Computed values

Within ωB97M-V/SMD//B3LYP-D4, the aqueous cleavage of the Ge-H bond of GeH(GeH3)F-H (a cluster model of germanium) by HF2⁻ (3 further explicit waters, etchant at 1 mol/L, direct path with no adduct) (remark: this method missed its lab check; ωB97M-V's barriers for Ge and SiGe are far above those from measured etch rates) is found to have a ΔG‡ component at 25 °C from the electronic energy in vacuum of 24.2 kJ mol⁻¹, a contribution of implicit solvation to the free energy of activation at 25 °C of 46.9 kJ mol⁻¹, a zero-point vibrational energy (ZPVE) contribution to the Gibbs energy of activation at 25 °C of 0.7 kJ mol⁻¹, a thermal enthalpy correction to ΔG‡ (excluding ZPE) at 25 °C of 3.9 kJ mol⁻¹ and an entropic contribution (−TΔS‡) to the Gibbs free energy of activation at 25 °C of 45.9 kJ mol⁻¹.

Within ωB97M-V/SMD//B3LYP-D4, the aqueous cleavage of the Si-P bond of SiH2(OH)-PH2 (a cluster model of phosphorus-doped silicon) by F⁻ (with 3 extra explicit water molecules and 1 M etchant, via an associative route) (remark: this method missed its lab check) is found to have a ΔG‡ component at 25 °C from the electronic energy in vacuum of -96.3 kJ mol⁻¹, a contribution of implicit solvation to the free energy of activation at 25 °C of 77.3 kJ mol⁻¹, a zero-point vibrational energy (ZPVE) contribution to the Gibbs energy of activation at 25 °C of 8.4 kJ mol⁻¹, a thermal enthalpy correction to ΔG‡ (excluding ZPE) at 25 °C of -2.2 kJ mol⁻¹ and an entropic contribution (−TΔS‡) to the Gibbs free energy of activation at 25 °C of 54.2 kJ mol⁻¹.

Within ωB97M-V/SMD//B3LYP-D4, the aqueous cleavage of the Ga-O bond of Ga(OH)2(H2O)-OSn(OH)3 (a cluster model of an oxide of In, Ga, Zn or Sn, such as IGZO or ITO) by HF with H3O⁺ (3 extra explicit H2O, [preassociated etchant] = 1 M, via initial coordination of the entering group to the metal) (remark: this method missed its lab check; the metal has fewer neighbors than in many solids, so may react far more easily than its film; the metal may hold too few waters; ωB97M-V's barriers on metals are below measured ones; forms with a further bridge, which can be much lower, were left out) is found to have a ΔG‡ component at 25 °C from the electronic energy in vacuum of 29.8 kJ mol⁻¹, a contribution of implicit solvation to the free energy of activation at 25 °C of 2.8 kJ mol⁻¹, a zero-point vibrational energy (ZPVE) contribution to the Gibbs energy of activation at 25 °C of -4.7 kJ mol⁻¹, a thermal enthalpy correction to ΔG‡ (excluding ZPE) at 25 °C of -0.3 kJ mol⁻¹ and an entropic contribution (−TΔS‡) to the Gibbs free energy of activation at 25 °C of -0.6 kJ mol⁻¹.

Within ωB97M-V/SMD//B3LYP-D4, aqueous Si–N hydrolysis assisted by H<sub>3</sub>PO<sub>4</sub> at the SiF-NH corner site of a Si<sub>4</sub>(NH)<sub>6</sub> cage cluster model of silicon nitride with the remaining corners capped by H (with 3 extra explicit water molecules and 1 M etchant, via an associative route) (remark: this method missed its lab check; ωB97M-V's Si-N barriers are far below those from measured etch rates) is found to have a ΔG‡ component at 25 °C from the electronic energy in vacuum of -12.6 kJ mol⁻¹, a contribution of implicit solvation to the free energy of activation at 25 °C of -23.5 kJ mol⁻¹, a zero-point vibrational energy (ZPVE) contribution to the Gibbs energy of activation at 25 °C of 7.6 kJ mol⁻¹, a thermal enthalpy correction to ΔG‡ (excluding ZPE) at 25 °C of 4.4 kJ mol⁻¹ and an entropic contribution (−TΔS‡) to the Gibbs free energy of activation at 25 °C of 47.2 kJ mol⁻¹.